crystal	space group	case	theory	remark	result
BaRh2In	P63/mmc	(10-10) surface, 4.0 Å film	r2SCAN	-	mean distance to the nearest neighbour 2.679 Å; distance between the film's outermost nuclei 3.753 Å; shortest distance between two atoms 2.658 Å
ZrScS	P4/nmm, no. 129	Sc_S^{0} center, supercell of 24 atoms	r2SCAN+SOC	-	density of states within about 0.4 eV of the Fermi level 0.757 states/eV per atom
ScAu3O6	P-1	P substituting for O (site 2 of 3), 5.56% P	PBEsol	-	net spin moment of the cell 1 μB; largest spin moment on one atom 0.302 μB
Zn4MgS4Te	R3m, no. 160	(11-20)-oriented surface, thickness t = 7.9 Å	HISS	-	calculated smallest direct gap 3.309 eV
HfTiPdCu	P4mm	(110) surface, 9.1 Å film	r2SCAN	-	surface energy 1.81 J/m2
MoLaN2	P4/mmm, no. 123	-	HSE06	-	bulk modulus 199 GPa
ScYO4	Cm, no. 8	-	r2SCAN	-	formation energy -3.17 eV/atom
InZr2C	R-3m, no. 166	Mg_In center, 1 out of 7	r2SCAN	-	lattice constant a 3.355 Å; lattice constant c 22.66 Å; mean distance from the doped site to its 12 nearest neighbours 3.265 Å; change in volume per atom 0.190 %
Al6In2P5As3	P3m1, no. 156	V_In^{0} center (next to 4 P), supercell of 64 atoms	r2SCAN	doubtful: the moment doesn't fit the electron count, so bands are partly filled on this k-mesh	calculated widest gap near the Fermi level 1.112 eV; calculated gap between filled and empty levels 0.000 eV
ordered Mg0.4Cd0.6S	R-3m, no. 166	In_Cd center (site 2 of 2), 1 out of 9	r2SCAN	-	calculated widest gap near the Fermi level 1.295 eV; calculated gap between filled and empty levels 0.000 eV
PdTaTiHf	P4mm, no. 99	(110)-oriented surface, thickness t = 6.8 Å	r2SCAN	-	surface energy 2.17 J/m2
CdTlSbBr6	P312, no. 149	(11-20)-oriented surface, thickness t = 14.3 Å	PBEsol	-	calculated band gap 2.78 eV
CoAg	P3m1	(11-20) surface, 5.4 Å film	r2SCAN	-	mean distance to the nearest neighbour 2.481 Å; distance between the film's outermost nuclei 4.338 Å; shortest distance between two atoms 2.269 Å
K2Na2SSe	P4mm	As substituting for S, 1 in 4	LDA	doubtful: it includes the strain energy of another functional's geometry	substitution energy 3.45 eV
Pb2CN2BrCl	Cm, no. 8	-	r2SCAN	-	transverse speed of sound in a polycrystal 1.498 km/s; elastic Debye temperature 176.7 K
ordered Zr0.5Ti0.5Se2	P2/m, no. 10	-	HSE06	doubtful: the average over energy may be far from the value at the Fermi level itself, and can even change the other way	density of states within about 0.4 eV of the Fermi level 0.052 states/eV per atom
Rh5Ti	Cmmm, no. 65	-	WC	-	density of states within about 0.2 eV of the Fermi level 1.093 states/eV per atom
CrGe	P6/mmm, no. 191	(10-10)-oriented surface, thickness t = 10.0 Å	LDA	-	work function 4.73 eV
YSc4AlN6	C2/m	(100) surface, 4.7 Å film	HISS	-	ionization energy 3.07 eV
Al9Mg5	R-3m, no. 166	Si_Al center (site 1 of 3), 1 out of 36	SG4	-	density of states within about 0.4 eV of the Fermi level 0.415 states/eV per atom
Ca2Ir4ZnGe3	P-4m2	neutral Ca vacancy, 30-atom cell, from the pure elements	HSE06	doubtful: it includes the strain energy of another functional's geometry	formation energy 3.71 eV
Sr3SbO6	R-3, no. 148	Hf_Sr center (site 1 of 2), 1 out of 12	r2SCAN	-	lattice constant a 5.932 Å; lattice constant c 14.43 Å; mean distance from the doped site to its 6 nearest neighbours 2.101 Å; change in volume per atom -5.100 %
TcUC2	Pnma, no. 62	(001)-oriented surface, thickness t = 16.4 Å	r2SCAN+SOC	-	density of states within about 0.2 eV of the Fermi level 1.300 states/eV per atom
Sr2AsCl	R-3m, no. 166	-	MACE-MPA-0 (machine-learned potential)	-	formation energy -1.73 eV/atom
Mo4Nb3	R3m, no. 160	Mo_Nb^{0} center (site 3 of 3), supercell of 28 atoms	r2SCAN	-	mean outward shift of the defect site's first shell of neighbours -0.023 Å; largest shift of a host atom 0.026 Å
KCNSe	P21/c, no. 14	(010)-oriented surface, thickness t = 11.2 Å	HSE06	-	electron affinity 1.44 eV
hexagonal NbB2	-	La_Nb center, 1 out of 8	vdW-DF3-opt1	doubtful: it includes the strain energy of another functional's geometry	substitution energy 3.21 eV
SnIn2Rh2	P-3m1, no. 164	(10-10)-oriented surface, thickness t = 3.8 Å	HISS+SOC	doubtful	density of states within about 0.2 eV of the Fermi level 0.539 states/eV per atom
W	Pm-3n, no. 223	Pb_W center (12-fold site), 1 out of 32	PBEsol	-	substitution energy 3.16 eV
Ga3Pt2Sc3	P-62m, no. 189	(10-10)-oriented surface, thickness t = 18.3 Å	mTASK	-	work function 2.86 eV
Li2O	Fm-3m, no. 225	(110)-oriented surface, thickness t = 8.1 Å	PBEsol+D3(BJ)	-	electron affinity 1.43 eV
W2ZnMgO8	P2, no. 3	-	HSE06	-	energy of mixing from ZnWO4 and MgWO4 in the P2/c structure -0.353 meV/atom